Simulation summary

At the r²SCAN with spin-orbit coupling, ΔSCF scaled to measurement level, ScBa2Cl7 in P2_1 (ion: Pb2+) shows a position of the A absorption band of Pb²⁺ of 4.36 eV.